Computed values

Calculations on an O atom (neighbours Ga at 1.85 Å (which has 4 O), Zn at 2.01 Å (4 O), Ga at 2.09 Å (5 O), Zn at 2.21 Å (5 O); 3.75 Å from the defect) at an O vacancy (charge 0; the missing O was bonded to 2 In and 1 Zn; nearest metals In at 1.8 Å, In at 1.8 Å, Zn at 2.9 Å, Zn at 3.4 Å and Ga at 3.6 Å) in InGaZnO4 in the amorphous state (1 eV broadening, energy scale calibrated to ZnO's measured peak) with r2SCAN with a full core hole (remark: such values missed their lab check; a learned potential made the glass) yield an oxygen K-edge XAS onset (0.25 Mb cross-section threshold) of 532.12 eV, a centroid energy of the O K-edge absorption spectrum between 528 and 548 eV of 538.71 eV, an energy position of peak 1 of 4 in the O K-edge X-ray absorption near-edge structure of 534.4 eV, an E_peak (O K-edge XAS, 2nd of 4 peaks) of 537.0 eV, an oxygen K-edge NEXAFS peak position (3rd peak out of 4) of 538.5 eV and a location of the 4th of 4 maxima in the O K-edge absorption cross-section of 547.2 eV.